First-principles data

Compound	Symmetry	Functional	Lattice constant a [Å]	Lattice constant b [Å]	Lattice constant c [Å]	Β of the conventional cell [°]
Ni4W3MoO16	#5	PBE+U	9.325	11.45	5.013	90.70